Calculated properties

* intermetallic V5Cr (Cmmm): revTPSS formation enthalpy 0.0 eV per atom
* LaSc2S4 (lanthanum scandium sulfide) (Cmcm): DFT (r2SCAN) difference in %R between polarizations (λ = 633 nm) 8 points, ⟨ε2^inter⟩ (λ = 800–2500 nm) 7.9, average 700–1350 nm optical absorption per particle volume for a small spherical nanoparticle in water 14.2 μm² per μm³, average 400–700 nm optical absorption per particle volume for a small spherical nanoparticle in water 2.0 μm² per μm³
* Mg3ZnTe4 (magnesium zinc telluride) (P-43m): a fit to the RPA's screening (on r²SCAN's bands) inverse screening length μ 1.11 Å⁻¹
* CaSnGeO5(110) slab (P-1): DFT (r2SCAN) ionization potential (IP) 6.9 eV
* Zn2In2O5 (R3m): ensemble Monte Carlo (on r²SCAN's valleys corrected by HSE06) (remark: with imaginary phonons left out) electron peak velocity v_peak 2.53 10⁷ cm/s, E-field to attain 90% of max. electron velocity 210 kV/cm, electron drift mobility in the field direction from Monte Carlo simulation 240 cm²/Vs, mean electron energy ⟨E⟩ (F = 300 kV/cm) 1.312 eV, average electron velocity over the first 50 nm at 300 kV/cm 2.62 10⁷ cm/s, electron vd (300 kV/cm) 2.51 10⁷ cm/s
* BiAs3Te6(11-20) slab (R3m): r²SCAN+rVV10 specific surface energy 0.4 J m⁻²
* Fe5Al6 (Immm): DFT (r2SCAN) metric chroma (C*) 6, perceptual lightness L* 76, color coordinate a* 2, CIE b* 6, minimum plasma energy over polarizations 1.49 eV, median-to-maximum ratio of the plasma frequencies along the three principal axes 0.73
* GeVO4 (I41md): r²SCAN+U density ρ 5.43 g/cm^3, energy relative to competing phases -1 meV per atom
* Na6GaGe2 (sodium gallium germanide) (R-3m), (01-15) face: r²SCAN+rVV10 specific surface energy 0.4 J m⁻²
* wurtzite-derived MgGeN2: r²SCAN's harmonic phonons zero-point renormalization of the band gap at fixed lattice parameters (r2SCAN phonons) -280 meV, band gap renormalization at room temperature (fixed lattice, r2SCAN phonons) -348 meV
* Ti8C5 (R-3m), (01-12) surface: DFT (r2SCAN) specific surface energy 2.1 J m⁻²
* CsSrP (cesium strontium phosphide) (P4/nmm): hybrid DFT (HSE06) assured m*_DOS,h (HSE06) 2.18 mₑ
* V6SiC3 (P2_1/m): DFT (r2SCAN) ⟨ε2^inter⟩ (λ = 800–2500 nm) 43.4, average 700–1350 nm optical absorption per particle volume for a small spherical nanoparticle in water 4.4 μm² per μm³, average 400–700 nm optical absorption per particle volume for a small spherical nanoparticle in water 14.3 μm² per μm³
* CaMg5O6 (calcium magnesium oxide) (C2/m), temperature: 300, mass of: Ca, mass: 87.6: Boltzmann equation in r²SCAN, with Ca's mass set to 87.6 relative weight of four-phonon processes in the scattering of heat-conducting phonons at room temperature after changing the mass of one atomic species (r2SCAN Boltzmann transport) 6.4 %, phonon MFP at 50% κL accumulation at room temperature from the r2SCAN BTE with the atomic mass of one element modified 47.1 nm, r2SCAN phonon thermal conductivity in the a direction at room temperature from Boltzmann transport theory with one element's mass artificially altered 10.58 W/(m K), b-direction κph at room temperature from the Peierls–Boltzmann equation at the r²SCAN level, with one element assigned a different atomic mass 9.62 W/(m K), phonon thermal conductivity in the c direction at room temperature from the BTE with r2SCAN force constants and one element assigned a different mass 11.29 W/(m K)
* Zr3CBi (Cmcm): DFT (r2SCAN) mean atomic volume 20 A^3/atom
* MnPd2As (manganese palladium arsenide) (Fm-3m): DFT (r2SCAN) density ρ 9.30 g/cm^3, energy relative to competing phases 105 meV per atom, cohesive energy 3.93 eV per atom, N(EF) 0.39 per eV per atom